First-principles data

interstitial C at the coincidence interface of Pnma NiSi(010) with two sheets of graphene, most stable site, one solute atom per 1.13 nm², matched at 4:21 surface cells, rotated by 12.6°, graphene strained by 2.4% and 1% by r²SCAN+rVV10 (remark: an idealized interface, with no sites tried inside the graphene) -> closest C-Si separation at the solute atom 1.82 angstrom, closest C-Ni separation at the solute atom 1.95 angstrom, net Bader charge of the C solute -2.00 e, Hirshfeld-partitioned magnetic moment of solute C 0.00 μ_B, site volume of the C solute from Voronoi tessellation 11.2 Å³
amorphous indium gallium zinc oxide with an atomic ratio of In:Ga:Zn = 1:4:1, Ga atom (neighbours O at 1.89, 1.94, 1.94 and 2.20 Å; H at 1.57 Å; nearest metal Ga at 2.86 Å; 1.57 Å from the defect) at an O vacancy holding two H (charge 0; as two H on metals; the missing O was bonded to 1 In and 2 Ga; nearest metals Ga at 2.1 Å, Ga at 2.4 Å, In at 2.5 Å, Ga at 2.9 Å and Ga at 3.3 Å) by r²SCAN (remark: such values missed their lab check; a learned potential made the glass) -> nuclear quadrupole coupling constant C_Q of ⁷¹Ga 24.5 MHz, η (EFG) 0.29
adsorbed Mo(C6H6)2 on Mo(110) with preadsorbed H at 11.4 atoms/nm², 1.75 nm² cell by RPBE//rev-vdW-DF2 (remark: the same calculation in rev-vdW-DF2 missed its lab check on clean surfaces) -> E_ads (negative if bound) 0.28 eV, ΔΔE_ads vs. clean surface (positive = weaker binding) 0.45 eV
attack of HCl in water that splits the In–N bond of [In(OH)3–NH2]⁻ (an anionic cluster modeling InN in an alkaline environment), 3 further explicit waters, etchant at 1 mol/L, its parts already together, a path on which the metal first binds the new group by ωB97M-V/C-PCM//B3LYP-D4 (remark: this method missed its lab check; the change with temperature is unreliable; the metal has fewer neighbors than in many solids, so may react far more easily than its film; the metal may hold too few waters; ωB97M-V's barriers on metals are below measured ones) -> per-bond log10 TST rate (rate in s⁻¹) for 1 M preassociated etchant at T = 80 °C 7.2
CH3NCH2 adsorbate on Mo3Si(110), Si-terminated by detailed balance with unit sticking on rev-vdW-DF2 (remark: this method missed its lab check on binding energies) -> log10(k_des/s⁻¹) at 200 °C 1.1, log10(k_des/s⁻¹) at 300 °C 4.0, log10(k_des/s⁻¹) at 400 °C 6.1
Si–Si bond cleavage in Si(GeH3)(SiH3)(OH)-SiH3 (SiGe cluster model) by H2O in aqueous solution, 3 further explicit waters, in pure water, direct path with no adduct by PBE0-D3(BJ)/SMD//B3LYP-D4 (remark: this method missed its lab check) -> complexation free energy at 25 °C (reactant complex minus separated reactants) 6.0 kJ mol⁻¹, free energy of the first transition state (Si–O bond formation, Si–Si bond breaking and hydrogen transfer) with respect to the isolated reactants at 25 °C 109.4 kJ mol⁻¹, ΔG(INT) relative to isolated reactants (bond cleaved, new group on central atom, T = 25 °C) 93.4 kJ mol⁻¹, free energy of the hydrogen-transfer transition state TS2 with respect to the isolated reactants at 25 °C 92.4 kJ mol⁻¹, ΔG of the product complex vs. separated reactants (25 °C) -54.5 kJ mol⁻¹
solid Fe(C5Me5)2, molecular crystal, space group Cmce, 2 formula units per primitive cell by r²SCAN+rVV10//rev-vdW-DF2 (remark: the same calculation in rev-vdW-DF2 missed its lab check on differences between like compounds; melting and decomposition are ignored) -> base-10 logarithm of the vapor pressure in Pa at 25 °C -4.9, base-10 logarithm of the vapor pressure in Pa at 125 °C 0.2, base-10 logarithm of the vapor pressure in Pa at 175 °C 1.8, base-10 logarithm of the vapor pressure in Pa at 225 °C 3.1, temperature at which the vapour pressure of the solid reaches 1 Torr 459 K
Pt_3 cluster on the clean GaN(10-10) surface, lowest form found, unreacted with the surface by r²SCAN+rVV10 (remark: this method missed its lab check) -> average adatom–adatom binding energy per atom of the cluster, isolated-adatom reference (positive = attractive) 0.54 eV, energy cost of splitting off one atom as an isolated adatom 0.99 eV, formation energy per metal atom (reference: bulk metal) 1.49 eV, energy released per atom on forming the adsorbed cluster from free gas-phase atoms (positive if exothermic) 4.62 eV
V_O defect in amorphous In-Ga-Zn oxide, In/Ga/Zn = 5/1/6, 162-atom sample no. 2, Fermi level at the conduction band minimum, against ½O2 by r²SCAN (remark: a learned potential made the glass; not checked against measurements; corrected for the glass's own relaxation) -> combined formation (lowest) and long-range migration energy, E_f + Eb, in the +2 charge state 2.75 eV
oxidation of the Ge–H bond in the SiGe cluster model GeH2(SiH3)–H by HO2⁻ in water, 3 further explicit waters, etchant at 1 mol/L, one-step oxidation by DLPNO-CCSD(T)/CBS//B3LYP-D4 plus ωB97M-V/SMD solvation (remark: this method missed its lab check) -> complexation free energy at 25 °C (reactant complex minus separated reactants) 33.7 kJ mol⁻¹, G(TS) − G(separated reactants) at 25 °C for forming Ge-O and H-O while breaking Ge-H and O-O 112.5 kJ mol⁻¹, ΔG of the product complex vs. separated reactants (25 °C) -342.3 kJ mol⁻¹
gas-phase reaction BiH2(OH) → BiH + H2O by ωB97M-V//PBE0-D3(BJ) (remark: not checked against measurements; the products need a change of spin) -> enthalpy of activation, ΔH‡, at T = 298 K for one step 158.3 kJ mol⁻¹, Gibbs free energy of activation at 298 K and 1 bar (one step) 158 kJ mol⁻¹, Gibbs free energy of activation at 500 K and 1 bar (one step) 158 kJ mol⁻¹, Gibbs free energy of activation at 700 K and 1 bar (one step) 158 kJ mol⁻¹
the Σ13 (510)[001] symmetric tilt grain boundary in diamond-cubic C by r²SCAN (remark: not checked against measurements; a lower structure may exist) -> grain-boundary energy, γGB 4.124 J/m^2, V_exc/A 0.25 angstrom
amorphous In-Ga-Zn oxide (In:Ga:Zn = 1:3:6), O atom (bonded to 1 Ga and 3 Zn; 3.95 Å from the defect) at an O vacancy holding one H (charge -1; as H on metal; the missing O was bonded to 2 Ga and 2 Zn; nearest metals Ga at 1.3 Å, Zn at 1.8 Å, Zn at 2.0 Å, Zn at 3.1 Å and Ga at 3.6 Å) by r²SCAN (remark: such values missed their lab check; a learned potential made the glass; metals trap two of the electrons, and in HSE06 such forms are almost never as stable as charge +1; includes a lasting rearrangement of the glass) -> ¹⁷O quadrupolar coupling constant C_Q -2.65 MHz, η (EFG) 0.30
the gas-phase reaction Hf(MeCp)2(CH3)2 + Si(NH2)4 → Hf(NHSi(NH2)3)(MeCp)(CH3)2 + MeCpH, second reactant: a molecular model of an amino group; surface modeled: silicon nitride; MeCpH: 1-methylcyclopentadiene by ωB97M-V//ωB97X-D3(BJ) (remark: not checked against measurements; the new group bends back onto the metal, which a surface may not allow) -> heat of reaction ΔH at 298 K 41.9 kJ mol⁻¹, Gibbs free energy change for the reaction at 100 °C and 1 bar 31.6 kJ mol⁻¹, Gibbs free energy change for the reaction at 200 °C and 1 bar 29.8 kJ mol⁻¹, Gibbs free energy change for the reaction at 300 °C and 1 bar 28.3 kJ mol⁻¹, Gibbs free energy change for the reaction at 400 °C and 1 bar 27.0 kJ mol⁻¹
the (102)[010] symmetric tilt grain boundary in β-Sn by r²SCAN (remark: not checked against measurements) -> perfect-crystal cleavage energy for the planes of the boundary 0.90 J/m^2
Si (silicon), substitutional platinum, charge +1, 1 unpaired electron by HSE06 (partly with r²SCAN force constants) + T-matrix (remark: not checked against measurements; leaves out scattering by the defect's spin or reorientation; rough, as its electronic state depends on the k-points) -> resonance frequency for phonon scattering 1.6 THz
In_i in amorphous Ta50Si20N30, relaxed from the largest voids, mean over sites by r²SCAN (remark: a learned potential made the glass) -> Bader partial charge of indium at the transition state of the lowest-activation-energy hop 0.08 e, Bader volume of In at the saddle point of the lowest-barrier hop 19.3 Å³, local magnetic moment of In at the transition state of the lowest-barrier jump 0.0 μ_B, distance from In to its nearest atom at the easiest hop's saddle 2.44 angstrom
gaseous SiMe2(CF3), name: dimethyl(trifluoromethyl)silicon by binary-encounter-Bethe (BEB) theory on Hartree-Fock orbitals with an ωB97M-V threshold (remark: not checked against measurements) -> electron-impact ionization rate constant (Maxwellian EEDF, Te = 2 eV) 3.1e-16 m³/s, electron-impact ionization rate constant (Maxwellian EEDF, Te = 3 eV) 2e-15 m³/s, electron-impact ionization rate constant (Maxwellian EEDF, Te = 5 eV) 1.3e-14 m³/s, electron-impact ionization rate constant (Maxwellian EEDF, Te = 10 eV) 7.2e-14 m³/s
AlBr2 adsorbed on Al-terminated Al3Ti(110) by r²SCAN+rVV10//rev-vdW-DF2 (remark: the same calculation in rev-vdW-DF2 missed its lab check) -> E_f [reference phases: Al(s), HBr(g), H2(g)] -3.73 eV
Co in place of one Al atom 2.4 Å below the Al(111) surface by rev-vdW-DF2 (remark: this method missed its lab check on pure metals; a lower magnetic state may have been missed) -> substitutional incorporation energy of Co from its ferromagnetic elemental solid, with the displaced Al placed in solid Al -0.39 eV
low quartz (silica), interstitial platinum, net spin 1 μB at charge -1 and 0 μB at charge -2, in a metastable form at charge -2 by HSE (remark: one charge is never the lowest (negative U); such energies were too low in their lab check) -> vertical absorption energy for exciting an electron from the defect at charge -2 to the conduction band 2.94 eV, Eem for hole capture at q = -2 (vertical, if radiative) 4.89 eV
free pair of neutral copper and osmium atoms, lowest electronic state found, spin-unrestricted by scalar-relativistic r²SCAN -> net number of unpaired electrons at 1.6 Å 3, net number of unpaired electrons at 1.8 Å 3, net number of unpaired electrons at 2 Å 3, net number of unpaired electrons at 2.2 Å 3
rupture of the silicon–oxygen bond of the low-k organosilicate model compound Si(CH3)2(OH)-OH by the HF2⁻ anion in an aqueous medium, 3 further explicit waters, etchant at 1 mol/L, associative path by PBE0-D3(BJ)/SMD//B3LYP-D4 (remark: this method missed its lab check) -> complexation free energy at 25 °C (reactant complex minus separated reactants) 14.4 kJ mol⁻¹, free energy of TS1 (Si–F formation with H transfer) relative to the isolated reactants at 25 °C 70.3 kJ mol⁻¹, Gibbs free energy of the intermediate (adduct) relative to the separated reactants at 25 °C 53.8 kJ mol⁻¹, Gibbs free energy of TS2 (Si–O bond cleavage) relative to the separated reactants at 25 °C 55.9 kJ mol⁻¹, ΔG of the product complex vs. separated reactants (25 °C) 9.0 kJ mol⁻¹
adsorbate-free W(110) surface, ordered monolayer of the carboxylic acid C12H24O3 (R-COOH → RCOO* + ½ H2, R = 11-hydroxyundecyl), 3.54 molecules per nm², 1 per cell by rev-vdW-DF2 (remark: not checked against measurements; a carboxylate has bent over, and binds through its carbon too) -> monolayer formation energy per molecule from the uncoated substrate and the vapor (negative values favorable) -3.20 eV, reaction energy per unit area relative to the uncoated surface and gas-phase molecules (negative = favorable) -11.3 eV/nm²